Computed values

- monoclinic CdHgS2 (space group Cm, #8), +0.5% strain applied along the [100] axis: AM05 volume 25.5 Å³/atom
- Pt6TiSi2 (space group P-6), -1% biaxial strain in the (0001) plane: DFT-PBEsol volume 14.7 Å³/atom